Simulation summary

At the r2SCAN+rVV10 level, C₈H₂₀Br₂CoN₄O₄ (space group P2₁/c) shows a mean Bader basin volume (N) of 12.3 Å³, a mean Bader basin volume (H) of 5.6 Å³, a mean Bader basin volume (Co) of 10.3 Å³, a mean Bader basin volume (C) of 9.9 Å³, a mean Bader basin volume (O) of 15.8 Å³ and a mean Bader basin volume (Br) of 37.9 Å³.
According to r2SCAN+rVV10, intermetallic Li₃Ba₂MgBi₄ (space group P4̄m2) has a mean Bader basin volume (Li) of 3.9 Å³, a mean Bader basin volume (Ba) of 30.1 Å³, a mean Bader basin volume (Mg) of 8.5 Å³ and a mean Bader basin volume (Bi) of 51.0 Å³.
At the DFT (r2SCAN) level, MgCo4Sn6 (space group I-42m) shows a mean Bader basin volume (Mg) of 7.2 Å³, a mean Bader basin volume (Co) of 14.9 Å³ and a mean Bader basin volume (Sn) of 22.6 Å³.
According to r2SCAN+U+rVV10, rubidium cobalt chloride (Rb₂CoCl₄) (space group Pnma) has a mean Bader basin volume (Rb) of 28.2 Å³, a mean Bader basin volume (Co) of 12.6 Å³ and a mean Bader basin volume (Cl) of 34.0 Å³.
At the DFT (r2SCAN) level, intermetallic Ti₂VFe (space group P4/mmm) shows a mean Bader basin volume (Ti) of 11.0 Å³, a mean Bader basin volume (V) of 17.1 Å³ and a mean Bader basin volume (Fe) of 18.2 Å³.
At the r2SCAN+rVV10 level, C₁₂H₁₃ClN₂O₄ (space group P2₁) shows a mean Bader basin volume (C) of 9.8 Å³, a mean Bader basin volume (H) of 4.4 Å³, a mean Bader basin volume (O) of 17.3 Å³, a mean Bader basin volume (N) of 14.5 Å³ and a mean Bader basin volume (Cl) of 31.1 Å³.
According to DFT (r2SCAN), ordered Mg₀.₅Zn₀.₅Al₂ (space group Pmmm) has a mean Bader basin volume (Mg) of 6.3 Å³, a mean Bader basin volume (Zn) of 17.5 Å³ and a mean Bader basin volume (Al) of 19.2 Å³.
According to DFT (r2SCAN), Sc₈P₃Te₃S (space group R3̄m) has a mean Bader basin volume (Sc) of 13.3 Å³, a mean Bader basin volume (P) of 30.2 Å³, a mean Bader basin volume (Te) of 37.7 Å³ and a mean Bader basin volume (S) of 25.9 Å³.
According to DFT (r2SCAN), Ta₃VGe₂C₂ (space group P3m1) has a mean Bader basin volume (Ta) of 12.8 Å³, a mean Bader basin volume (V) of 9.2 Å³, a mean Bader basin volume (Ge) of 19.1 Å³ and a mean Bader basin volume (C) of 11.4 Å³.
At the DFT (r2SCAN) level, lithium terbium yttrium selenide (Li₃Tb₂YSe₆) (space group C2/m) shows a mean Bader basin volume (Li) of 4.1 Å³, a mean Bader basin volume (Tb) of 16.6 Å³, a mean Bader basin volume (Y) of 14.9 Å³ and a mean Bader basin volume (Se) of 36.5 Å³.
According to r2SCAN+rVV10, Cs5TcO4F2 (space group Amm2) has a mean Bader basin volume (Cs) of 35.0 Å³, a mean Bader basin volume (Tc) of 13.9 Å³, a mean Bader basin volume (O) of 18.6 Å³ and a mean Bader basin volume (F) of 17.7 Å³.
According to DFT (r2SCAN), intermetallic Ba₂CaMg₁₆ (space group R3m) has a mean Bader basin volume (Ba) of 32.6 Å³, a mean Bader basin volume (Ca) of 17.5 Å³ and a mean Bader basin volume (Mg) of 27.5 Å³.
According to DFT (r2SCAN), intermetallic Mg₅In₆Al (space group Immm) has a mean Bader basin volume (Mg) of 8.1 Å³, a mean Bader basin volume (In) of 34.3 Å³ and a mean Bader basin volume (Al) of 23.4 Å³.
At the DFT (r2SCAN) level, RaHfSi₃O₉ (space group P6̄c2) shows a mean Bader basin volume (Ra) of 30.3 Å³, a mean Bader basin volume (Hf) of 9.8 Å³, a mean Bader basin volume (Si) of 2.8 Å³ and a mean Bader basin volume (O) of 16.8 Å³.
At the DFT (r2SCAN) level, intermetallic Sr₂Cu₂In₃ (space group C2/m) shows a mean Bader basin volume (Sr) of 21.3 Å³, a mean Bader basin volume (Cu) of 21.3 Å³ and a mean Bader basin volume (In) of 29.5 Å³.
According to DFT (r2SCAN), intermetallic Ca₂NpIr₃ (space group R3̄m) has a mean Bader basin volume (Ca) of 12.8 Å³, a mean Bader basin volume (Np) of 19.6 Å³ and a mean Bader basin volume (Ir) of 24.4 Å³.
At the r2SCAN+U level, manganese chromium tungsten oxide (Mn₃Cr₃W₂O₁₆) (space group P1) shows a mean Bader basin volume (Mn) of 7.3 Å³, a mean Bader basin volume (Cr) of 7.8 Å³, a mean Bader basin volume (W) of 8.7 Å³ and a mean Bader basin volume (O) of 12.9 Å³.
According to DFT (r2SCAN), CaCu2In5 (space group Immm) has a mean Bader basin volume (Ca) of 16.7 Å³, a mean Bader basin volume (Cu) of 18.8 Å³ and a mean Bader basin volume (In) of 24.8 Å³.
At the DFT (r2SCAN) level, strontium cadmium zinc oxide (SrCdZnO₃) (space group P2₁/m) shows a mean Bader basin volume (Sr) of 15.7 Å³, a mean Bader basin volume (Cd) of 14.6 Å³, a mean Bader basin volume (Zn) of 10.4 Å³ and a mean Bader basin volume (O) of 13.4 Å³.
At the DFT (r2SCAN) level, intermetallic La₂HfCo₉ (space group R3̄m) shows a mean Bader basin volume (La) of 19.4 Å³, a mean Bader basin volume (Hf) of 14.5 Å³ and a mean Bader basin volume (Co) of 13.8 Å³.
According to DFT (r2SCAN), intermetallic Hf₂ZrV₉ (space group R3̄m) has a mean Bader basin volume (Hf) of 16.8 Å³, a mean Bader basin volume (Zr) of 15.9 Å³ and a mean Bader basin volume (V) of 16.1 Å³.
According to r2SCAN+U, chromium molybdenum oxide (CrMoO₄) (space group Cmmm) has a mean Bader basin volume (Cr) of 7.7 Å³, a mean Bader basin volume (Mo) of 9.4 Å³ and a mean Bader basin volume (O) of 11.6 Å³.
According to DFT (r2SCAN), Sc8Au2C3N3 (space group P-3m1) has a mean Bader basin volume (Sc) of 9.7 Å³, a mean Bader basin volume (Au) of 27.0 Å³, a mean Bader basin volume (C) of 16.8 Å³ and a mean Bader basin volume (N) of 14.9 Å³.
According to r2SCAN+rVV10, C₁₀H₁₆O₂ (space group Cc) has a mean Bader basin volume (C) of 7.7 Å³, a mean Bader basin volume (H) of 6.2 Å³ and a mean Bader basin volume (O) of 16.3 Å³.
According to DFT (r2SCAN), strontium platinum oxide (Sr₄PtO₆) (space group R3̄c) has a mean Bader basin volume (Sr) of 16.5 Å³, a mean Bader basin volume (Pt) of 12.2 Å³ and a mean Bader basin volume (O) of 14.2 Å³.
At the DFT (r2SCAN) level, barium nickel nitride (BaNiN₃) (space group C2/m) shows a mean Bader basin volume (Ba) of 28.1 Å³, a mean Bader basin volume (Ni) of 16.5 Å³ and a mean Bader basin volume (N) of 16.6 Å³.
At the DFT (r2SCAN) level, intermetallic RuIr₂ (space group I4/mmm) shows a mean Bader basin volume (Ru) of 12.6 Å³ and a mean Bader basin volume (Ir) of 14.6 Å³.
According to r2SCAN+rVV10, Y4SnSb2Se (space group P2/m) has a mean Bader basin volume (Y) of 16.9 Å³, a mean Bader basin volume (Sn) of 41.3 Å³, a mean Bader basin volume (Sb) of 41.4 Å³ and a mean Bader basin volume (Se) of 34.8 Å³.
At the DFT (r2SCAN) level, Mg5CdS6 (space group C2/m) shows a mean Bader basin volume (Mg) of 5.7 Å³, a mean Bader basin volume (Cd) of 15.6 Å³ and a mean Bader basin volume (S) of 28.9 Å³.
According to r2SCAN+U, Cs₂U₃(HPO₃)₄(PO₄)₂ (space group C2/m) has a mean Bader basin volume (Cs) of 35.6 Å³, a mean Bader basin volume (U) of 16.7 Å³, a mean Bader basin volume (H) of 11.3 Å³, a mean Bader basin volume (P) of 3.4 Å³ and a mean Bader basin volume (O) of 17.1 Å³.
According to r2SCAN+U, radium cerium niobium oxide (Ra₂CeNbO₆) (space group C2/m) has a mean Bader basin volume (Ra) of 26.6 Å³, a mean Bader basin volume (Ce) of 16.9 Å³, a mean Bader basin volume (Nb) of 8.9 Å³ and a mean Bader basin volume (O) of 14.4 Å³.
At the DFT (r2SCAN) level, Nb₃AsTe₃ (space group P6₃/m) shows a mean Bader basin volume (Nb) of 15.5 Å³, a mean Bader basin volume (As) of 22.1 Å³ and a mean Bader basin volume (Te) of 32.4 Å³.